amorphous In-Zn mixed oxide with a molar In-to-Zn ratio of 2:1, O atom (bonded to 1 In and 2 Zn; 3.02 Å from the defect) at interstitial H (charge -1; as H on metal; nearest metals In at 1.8 Å, In at 2.1 Å, In at 2.4 Å, Zn at 3.0 Å and Zn at 3.1 Å) | r²SCAN (remark: not checked against measurements; a learned potential made the glass; usually not the lowest form at this charge; without the cell's charged background, about 0.2 eV higher per unit of positive charge; with the core hole its sign may differ) | initial-state O 1s binding-energy shift (relative to its element's mean in the defect-free film) -0.18 eV | initial-state O 1s binding-energy shift (relative to the same atom without the defect) 0.01 eV
amorphous In-Ga-Zn oxide (In:Ga:Zn = 1:2:1), O atom (bonded to 2 In and 2 Ga; 3.55 Å from the defect) at an O vacancy holding one H (charge +1; as H on metal; the missing O was bonded to 2 In, 1 Ga and 1 Zn; nearest metals Zn at 2.0 Å, In at 2.2 Å, In at 2.3 Å, Ga at 2.5 Å and In at 3.3 Å) | r²SCAN (remark: not checked against measurements; a learned potential made the glass; without the cell's charged background, about 0.2 eV higher per unit of positive charge; with the core hole its sign may differ) | initial-state O 1s binding-energy shift (relative to its element's mean in the defect-free film) 0.20 eV | initial-state O 1s binding-energy shift (relative to the same atom without the defect) 0.07 eV
amorphous Ga-Zn mixed oxide with a molar Ga-to-Zn ratio of 2:1, O atom (bonded to 3 Ga and 1 Zn; to 2 Ga and 1 Zn without the defect; 3.88 Å from the defect) at interstitial H (charge -1; as a hydroxyl; nearest metals Ga at 2.5 Å, Ga at 2.7 Å, Ga at 3.1 Å, Ga at 3.3 Å and Ga at 3.3 Å) | r²SCAN (remark: not checked against measurements; a learned potential made the glass; metals trap two of the electrons; includes a lasting rearrangement of the glass; without the cell's charged background, about 0.2 eV higher per unit of positive charge; with the core hole its sign may differ) | initial-state O 1s binding-energy shift (relative to its element's mean in the defect-free film) 0.29 eV | initial-state O 1s binding-energy shift (relative to the same atom without the defect) -0.59 eV
In-Ga-Zn oxide (amorphous, 3:2:1 metal atomic ratio), O atom (bonded to 1 In and 2 Ga; 3.35 Å from the defect) at an O vacancy holding one H (charge -1; as H on metal; the missing O was bonded to 1 In, 1 Ga and 1 Zn; nearest metals Zn at 1.9 Å, Ga at 1.9 Å, In at 2.2 Å, Ga at 3.2 Å and In at 3.7 Å) | r²SCAN (remark: not checked against measurements; a learned potential made the glass; metals trap two of the electrons, and in HSE06 such forms are almost never as stable as charge +1; without the cell's charged background, about 0.2 eV higher per unit of positive charge; with the core hole its sign may differ) | initial-state O 1s binding-energy shift (relative to its element's mean in the defect-free film) 0.30 eV | initial-state O 1s binding-energy shift (relative to the same atom without the defect) -0.21 eV
InGaZnO4 in the amorphous phase, O atom (bonded to 1 In, 1 Ga and 1 Zn; 3.47 Å from the defect) at an O vacancy (charge +2; the missing O was bonded to 2 In and 2 Ga; nearest metals In at 2.2 Å, Ga at 2.3 Å, Ga at 2.4 Å, In at 2.7 Å and Ga at 3.3 Å) | r²SCAN (remark: not checked against measurements; a learned potential made the glass; without the cell's charged background, about 0.2 eV higher per unit of positive charge; with the core hole its sign may differ) | initial-state O 1s binding-energy shift (relative to its element's mean in the defect-free film) 0.21 eV | initial-state O 1s binding-energy shift (relative to the same atom without the defect) 0.25 eV
amorphous In-Ga mixed oxide with a molar In-to-Ga ratio of 1:2, O atom (bonded to 1 In and 2 Ga; 3.25 Å from the defect) at interstitial H (charge -1; as a hydroxyl; nearest metals Ga at 2.5 Å, In at 2.6 Å, Ga at 2.8 Å, In at 2.9 Å and Ga at 2.9 Å) | r²SCAN (remark: not checked against measurements; a learned potential made the glass; metals trap two of the electrons, and in HSE06 such forms are almost never as stable as charge +1; includes a lasting rearrangement of the glass; without the cell's charged background, about 0.2 eV higher per unit of positive charge; with the core hole its sign may differ) | initial-state O 1s binding-energy shift (relative to its element's mean in the defect-free film) 0.25 eV | initial-state O 1s binding-energy shift (relative to the same atom without the defect) 0.67 eV
amorphous Ga-Zn mixed oxide with a molar Ga-to-Zn ratio of 5:1, O atom (bonded to 3 Ga; 2.20 Å from the defect) at interstitial H (charge +1; as a hydroxyl; nearest metals Ga at 2.3 Å, Ga at 2.8 Å, Ga at 2.9 Å, Zn at 2.9 Å and Ga at 3.1 Å) | r²SCAN (remark: not checked against measurements; a learned potential made the glass; without the cell's charged background, about 0.2 eV higher per unit of positive charge; with the core hole its sign may differ) | initial-state O 1s binding-energy shift (relative to its element's mean in the defect-free film) 0.21 eV | initial-state O 1s binding-energy shift (relative to the same atom without the defect) 0.05 eV
amorphous In-Ga mixed oxide with a molar In-to-Ga ratio of 2:1, O atom (neighbours In at 2.08 Å (which has 4 O), In at 2.23 Å (5 O), In at 2.24 Å (6 O); 3.19 Å from the defect) at interstitial H (charge -1; as H on metal; nearest metals In at 1.8 Å, In at 2.0 Å, In at 2.1 Å, Ga at 3.2 Å and In at 3.5 Å) | r²SCAN (remark: not checked against measurements; a learned potential made the glass; usually not the lowest form at this charge; without the cell's charged background, about 0.2 eV higher per unit of positive charge; with the core hole its sign may differ) | initial-state O 1s binding-energy shift (relative to its element's mean in the defect-free film) 0.15 eV | initial-state O 1s binding-energy shift (relative to the same atom without the defect) 0.44 eV
amorphous In-Ga oxide (In:Ga = 3:1), O atom (bonded to 3 In and 1 Ga; to 2 In and 1 Ga without the defect; 2.61 Å from the defect) at an O vacancy holding two H (charge 0; as two H on metals; the missing O was bonded to 3 In and 1 Ga; nearest metals Ga at 2.1 Å, In at 2.2 Å, In at 2.2 Å, In at 2.3 Å and In at 3.6 Å) | r²SCAN (remark: not checked against measurements; a learned potential made the glass; with the core hole its sign may differ) | initial-state O 1s binding-energy shift (relative to its element's mean in the defect-free film) -0.11 eV | initial-state O 1s binding-energy shift (relative to the same atom without the defect) 0.20 eV
amorphous In-Zn mixed oxide with a molar In-to-Zn ratio of 1:2, O atom (bonded to 3 In and 1 Zn; 2.43 Å from the defect) at an O vacancy with one H 2.9 Å away (charge -1; as H on metal; the missing O was bonded to 1 In and 3 Zn; the metals nearest to the vacant site are Zn at 1.5 Å, Zn at 1.6 Å, Zn at 1.9 Å, In at 2.7 Å and In at 2.9 Å) | r²SCAN (remark: not checked against measurements; a learned potential made the glass; metals trap two of the electrons, and in HSE06 such forms are almost never as stable as charge +1; without the cell's charged background, about 0.2 eV higher per unit of positive charge; with the core hole its sign may differ) | initial-state O 1s binding-energy shift (relative to its element's mean in the defect-free film) -0.44 eV | initial-state O 1s binding-energy shift (relative to the same atom without the defect) -0.02 eV
amorphous In-Ga mixed oxide with a molar In-to-Ga ratio of 1:1, O atom (neighbours Ga at 1.84 Å (which has 4 O), Ga at 1.86 Å (4 O), In at 2.16 Å (5 O); 3.61 Å from the defect) at an O vacancy (charge +2; the missing O was bonded to 1 In and 2 Ga; nearest metals Ga at 1.8 Å, In at 1.9 Å, Ga at 2.9 Å, Ga at 3.2 Å and In at 3.7 Å) | r²SCAN (remark: not checked against measurements; a learned potential made the glass; without the cell's charged background, about 0.2 eV higher per unit of positive charge; with the core hole its sign may differ) | initial-state O 1s binding-energy shift (relative to its element's mean in the defect-free film) 0.45 eV | initial-state O 1s binding-energy shift (relative to the same atom without the defect) 0.71 eV
In-Ga-Zn oxide (amorphous, 2:1:3 metal atomic ratio), O atom (bonded to 4 Zn; 3.06 Å from the defect) at an O vacancy (charge 0; the missing O was bonded to 1 Ga and 3 Zn; nearest metals Ga at 1.6 Å, Zn at 1.7 Å, Zn at 1.9 Å, Zn at 2.4 Å and Zn at 3.4 Å) | r²SCAN (remark: not checked against measurements; a learned potential made the glass; with the core hole its sign may differ) | initial-state O 1s binding-energy shift (relative to its element's mean in the defect-free film) -0.07 eV | initial-state O 1s binding-energy shift (relative to the same atom without the defect) 0.14 eV
In-Ga-Zn oxide (amorphous, 1:3:2 metal atomic ratio), O atom (bonded to 1 In, 1 Ga and 2 Zn; 2.85 Å from the defect) at an O vacancy holding one H (charge +1; as H on metal; the missing O was bonded to 2 In and 1 Ga; nearest metals In at 1.9 Å, In at 2.1 Å, Ga at 2.8 Å, Zn at 3.3 Å and Ga at 3.4 Å) | r²SCAN (remark: not checked against measurements; a learned potential made the glass; without the cell's charged background, about 0.2 eV higher per unit of positive charge; with the core hole its sign may differ) | initial-state O 1s binding-energy shift (relative to its element's mean in the defect-free film) 0.50 eV | initial-state O 1s binding-energy shift (relative to the same atom without the defect) 0.03 eV
amorphous Ga-Zn mixed oxide with a molar Ga-to-Zn ratio of 1:2, O atom (bonded to 1 Ga and 2 Zn; 3.37 Å from the defect) at an O vacancy holding one H (charge +1; as H on metal; the missing O was bonded to 1 Ga and 3 Zn; nearest metals Ga at 1.9 Å, Zn at 2.0 Å, Zn at 2.5 Å, Zn at 2.6 Å and Zn at 3.5 Å) | r²SCAN (remark: not checked against measurements; a learned potential made the glass; without the cell's charged background, about 0.2 eV higher per unit of positive charge; with the core hole its sign may differ) | initial-state O 1s binding-energy shift (relative to its element's mean in the defect-free film) 0.43 eV | initial-state O 1s binding-energy shift (relative to the same atom without the defect) 0.06 eV
In-Ga-Zn oxide (amorphous, 1:4:1 metal atomic ratio), O atom (bonded to 1 In, 1 Ga and 1 Zn; 2.74 Å from the defect) at an O vacancy holding one H (charge +1; as H on metal; the missing O was bonded to 1 In, 1 Ga and 1 Zn; nearest metals Ga at 1.9 Å, In at 2.1 Å, Zn at 2.2 Å, Ga at 3.5 Å and Zn at 3.6 Å) | r²SCAN (remark: not checked against measurements; a learned potential made the glass; without the cell's charged background, about 0.2 eV higher per unit of positive charge; with the core hole its sign may differ) | initial-state O 1s binding-energy shift (relative to its element's mean in the defect-free film) -0.02 eV | initial-state O 1s binding-energy shift (relative to the same atom without the defect) 0.20 eV
In-Ga-Zn oxide (amorphous, 5:1:6 metal atomic ratio), O atom (bonded to 2 In and 1 Ga; 3.17 Å from the defect) at interstitial H (charge -1; as H on metal; nearest metals Zn at 1.6 Å, Zn at 1.7 Å, In at 3.1 Å, In at 3.4 Å and Zn at 3.4 Å) | r²SCAN (remark: not checked against measurements; a learned potential made the glass; usually not the lowest form at this charge; includes a lasting rearrangement of the glass; without the cell's charged background, about 0.2 eV higher per unit of positive charge; with the core hole its sign may differ) | initial-state O 1s binding-energy shift (relative to its element's mean in the defect-free film) 0.01 eV | initial-state O 1s binding-energy shift (relative to the same atom without the defect) -0.06 eV
Ga2O3 in the amorphous phase, O atom (bonded to 3 Ga; 2.78 Å from the defect) at an O vacancy (charge 0; the missing O was bonded to 3 Ga; nearest metals Ga at 1.4 Å, Ga at 1.6 Å, Ga at 2.3 Å, Ga at 3.1 Å and Ga at 3.6 Å) | r²SCAN (remark: not checked against measurements; a learned potential made the glass; with the core hole its sign may differ) | initial-state O 1s binding-energy shift (relative to its element's mean in the defect-free film) -0.02 eV | initial-state O 1s binding-energy shift (relative to the same atom without the defect) 0.13 eV
amorphous In-Ga-Zn oxide (In:Ga:Zn = 2:1:1), O atom (bonded to 3 In and 1 Zn; 2.67 Å from the defect) at interstitial H (charge +1; as a hydroxyl; nearest metals Ga at 2.3 Å, In at 2.6 Å, In at 2.8 Å, Ga at 3.1 Å and In at 3.2 Å) | r²SCAN (remark: not checked against measurements; a learned potential made the glass; includes a lasting rearrangement of the glass; without the cell's charged background, about 0.2 eV higher per unit of positive charge; with the core hole its sign may differ) | initial-state O 1s binding-energy shift (relative to its element's mean in the defect-free film) -0.32 eV | initial-state O 1s binding-energy shift (relative to the same atom without the defect) -0.02 eV
amorphous Ga-Zn mixed oxide with a molar Ga-to-Zn ratio of 1:1, O atom (bonded to 2 Ga and 1 Zn; 2.74 Å from the defect) at interstitial H (charge +1; as a hydroxyl; nearest metals Ga at 2.4 Å, Zn at 2.4 Å, Ga at 3.0 Å, Zn at 3.1 Å and Zn at 3.5 Å) | r²SCAN (remark: not checked against measurements; a learned potential made the glass; without the cell's charged background, about 0.2 eV higher per unit of positive charge; with the core hole its sign may differ) | initial-state O 1s binding-energy shift (relative to its element's mean in the defect-free film) -0.57 eV | initial-state O 1s binding-energy shift (relative to the same atom without the defect) -0.22 eV
amorphous In-Zn mixed oxide with a molar In-to-Zn ratio of 1:5, O atom (neighbours Zn at 1.93 Å (which has 4 O), Zn at 1.97 Å (4 O), Zn at 1.98 Å (4 O), Zn at 2.04 Å (4 O)), no defects, quench #3 | r²SCAN (remark: not checked against measurements; a learned potential made the glass) | initial-state O 1s binding-energy shift (relative to its element's mean in the defect-free film) 0.12 eV
In-Ga-Zn oxide (amorphous, 4:1:1 metal atomic ratio), O atom (bonded to 4 In; 2.98 Å from the defect) at an O vacancy (charge 0; the missing O was bonded to 4 In; nearest metals In at 1.8 Å, In at 2.0 Å, In at 2.4 Å, In at 2.7 Å and In at 3.6 Å) | r²SCAN (remark: not checked against measurements; a learned potential made the glass; it may ionize in a larger cell; with the core hole its sign may differ) | initial-state O 1s binding-energy shift (relative to its element's mean in the defect-free film) 0.58 eV | initial-state O 1s binding-energy shift (relative to the same atom without the defect) -0.14 eV
amorphous In-Zn oxide (In:Zn = 5:1), O atom (bonded to 4 In; 3.06 Å from the defect) at interstitial H (charge -1; as H on metal; nearest metals In at 1.8 Å, In at 2.3 Å, In at 2.4 Å, In at 3.6 Å and In at 3.7 Å) | r²SCAN (remark: not checked against measurements; a learned potential made the glass; usually not the lowest form at this charge; includes a lasting rearrangement of the glass; without the cell's charged background, about 0.2 eV higher per unit of positive charge; with the core hole its sign may differ) | initial-state O 1s binding-energy shift (relative to its element's mean in the defect-free film) 0.25 eV | initial-state O 1s binding-energy shift (relative to the same atom without the defect) 0.24 eV
amorphous In-Zn mixed oxide with a molar In-to-Zn ratio of 1:3, O atom (bonded to 2 In and 2 Zn; 3.18 Å from the defect) at an O vacancy with one H 3.4 Å away (charge -1; as H on metal; the missing O was bonded to 3 In and 1 Zn; the metals nearest to the vacant site are In at 1.7 Å, Zn at 2.0 Å, Zn at 2.2 Å, Zn at 2.7 Å and Zn at 3.0 Å) | r²SCAN (remark: not checked against measurements; a learned potential made the glass; it may ionize in a larger cell; metals trap two of the electrons, and in HSE06 such forms are almost never as stable as charge +1; without the cell's charged background, about 0.2 eV higher per unit of positive charge; with the core hole its sign may differ) | initial-state O 1s binding-energy shift (relative to its element's mean in the defect-free film) 0.49 eV | initial-state O 1s binding-energy shift (relative to the same atom without the defect) 0.27 eV
In2O3 in the amorphous phase, O atom (bonded to 4 In; 3.06 Å from the defect) at an O vacancy holding two H (charge +2; as one H on metal and a hydroxyl; the missing O was bonded to 4 In; nearest metals In at 2.0 Å, In at 2.3 Å, In at 2.4 Å, In at 2.9 Å and In at 4.0 Å) | r²SCAN (remark: not checked against measurements; a learned potential made the glass; without the cell's charged background, about 0.2 eV higher per unit of positive charge; with the core hole its sign may differ) | initial-state O 1s binding-energy shift (relative to its element's mean in the defect-free film) 0.53 eV | initial-state O 1s binding-energy shift (relative to the same atom without the defect) 0.17 eV
amorphous In-Zn mixed oxide with a molar In-to-Zn ratio of 1:1, O atom (neighbours Zn at 1.88 Å (which has 4 O), In at 2.03 Å (5 O), In at 2.16 Å (5 O); 3.18 Å from the defect) at an O vacancy with one H 3.4 Å away (charge -1; as H on metal; the missing O was bonded to 3 In and 1 Zn; the metals nearest to the vacant site are Zn at 1.6 Å, In at 1.9 Å, In at 1.9 Å, In at 2.8 Å and In at 3.4 Å) | r²SCAN (remark: not checked against measurements; a learned potential made the glass; it may ionize in a larger cell; metals trap two of the electrons, and in HSE06 such forms are almost never as stable as charge +1; without the cell's charged background, about 0.2 eV higher per unit of positive charge; with the core hole its sign may differ) | initial-state O 1s binding-energy shift (relative to its element's mean in the defect-free film) -0.38 eV | initial-state O 1s binding-energy shift (relative to the same atom without the defect) -0.59 eV
amorphous Ga-Zn oxide (Ga:Zn = 1:5), O atom (bonded to 4 Zn; 3.71 Å from the defect) at interstitial H (charge +1; as a hydroxyl; nearest metals Zn at 2.3 Å, Zn at 2.3 Å, Zn at 2.5 Å, Zn at 2.6 Å and Zn at 2.6 Å) | r²SCAN (remark: not checked against measurements; a learned potential made the glass; without the cell's charged background, about 0.2 eV higher per unit of positive charge; with the core hole its sign may differ) | initial-state O 1s binding-energy shift (relative to its element's mean in the defect-free film) 0.13 eV | initial-state O 1s binding-energy shift (relative to the same atom without the defect) 0.10 eV
In-Ga-Zn oxide (amorphous, 3:1:1 metal atomic ratio), O atom (bonded to 3 In; 1.72 Å from the defect) at interstitial H (charge +1; as a hydroxyl; nearest metals In at 2.3 Å, In at 2.6 Å, In at 2.7 Å, In at 2.9 Å and In at 3.3 Å) | r²SCAN (remark: not checked against measurements; a learned potential made the glass; includes a lasting rearrangement of the glass; without the cell's charged background, about 0.2 eV higher per unit of positive charge; with the core hole its sign may differ) | initial-state O 1s binding-energy shift (relative to its element's mean in the defect-free film) -0.29 eV | initial-state O 1s binding-energy shift (relative to the same atom without the defect) -0.12 eV
amorphous In-Ga mixed oxide with a molar In-to-Ga ratio of 1:5, O atom (bonded to 1 In and 2 Ga; 2.21 Å from the defect) (the lower in shift of 2 such) at an O vacancy (charge +2; the missing O was bonded to 3 Ga; nearest metals Ga at 1.8 Å, Ga at 1.9 Å, Ga at 3.3 Å, Ga at 3.5 Å and Ga at 3.6 Å) | r²SCAN (remark: not checked against measurements; a learned potential made the glass; includes a lasting rearrangement of the glass; without the cell's charged background, about 0.2 eV higher per unit of positive charge; with the core hole its sign may differ) | initial-state O 1s binding-energy shift (relative to its element's mean in the defect-free film) -0.16 eV | initial-state O 1s binding-energy shift (relative to the same atom without the defect) -0.15 eV
In-Ga-Zn oxide (amorphous, 1:1:4 metal atomic ratio), O atom (bonded to 1 In and 3 Zn; 3.05 Å from the defect) at an O vacancy holding one H (charge +1; as H on metal; the missing O was bonded to 1 In and 2 Zn; nearest metals Zn at 1.7 Å, Zn at 1.7 Å, Zn at 2.8 Å, In at 3.0 Å and In at 3.3 Å) | r²SCAN (remark: not checked against measurements; a learned potential made the glass; includes a lasting rearrangement of the glass; without the cell's charged background, about 0.2 eV higher per unit of positive charge; with the core hole its sign may differ) | initial-state O 1s binding-energy shift (relative to its element's mean in the defect-free film) -0.01 eV | initial-state O 1s binding-energy shift (relative to the same atom without the defect) -0.26 eV
amorphous In-Ga-Zn oxide (In:Ga:Zn = 1:3:6), O atom (bonded to 2 Ga and 1 Zn; 3.81 Å from the defect) at an O vacancy (charge +2; the missing O was bonded to 4 Zn; nearest metals Zn at 2.4 Å, Zn at 2.8 Å, Zn at 3.0 Å, Zn at 3.1 Å and Ga at 3.6 Å) | r²SCAN (remark: not checked against measurements; a learned potential made the glass; includes a lasting rearrangement of the glass; without the cell's charged background, about 0.2 eV higher per unit of positive charge; with the core hole its sign may differ) | initial-state O 1s binding-energy shift (relative to its element's mean in the defect-free film) 0.44 eV | initial-state O 1s binding-energy shift (relative to the same atom without the defect) 0.02 eV
In-Ga-Zn oxide (amorphous, 2:3:1 metal atomic ratio), O atom (bonded to 1 In, 2 Ga and 1 Zn; 3.02 Å from the defect) at interstitial H (charge +1; as a hydroxyl; nearest metals Ga at 2.4 Å, Ga at 2.5 Å, Ga at 2.6 Å, In at 2.8 Å and Zn at 2.8 Å) | r²SCAN (remark: not checked against measurements; a learned potential made the glass; without the cell's charged background, about 0.2 eV higher per unit of positive charge; with the core hole its sign may differ) | initial-state O 1s binding-energy shift (relative to its element's mean in the defect-free film) 0.33 eV | initial-state O 1s binding-energy shift (relative to the same atom without the defect) -0.01 eV
In-Ga-Zn oxide (amorphous, 5:1:3 metal atomic ratio), O atom (bonded to 2 In and 1 Ga; 2.61 Å from the defect) at an O vacancy holding one H (charge -1; as H on metal; the missing O was bonded to 4 In; nearest metals In at 1.8 Å, In at 1.9 Å, In at 2.1 Å, In at 2.8 Å and Ga at 3.7 Å) | r²SCAN (remark: not checked against measurements; a learned potential made the glass; it may ionize in a larger cell; metals trap two of the electrons, and in HSE06 such forms are almost never as stable as charge +1; without the cell's charged background, about 0.2 eV higher per unit of positive charge; with the core hole its sign may differ) | initial-state O 1s binding-energy shift (relative to its element's mean in the defect-free film) -0.36 eV | initial-state O 1s binding-energy shift (relative to the same atom without the defect) -0.53 eV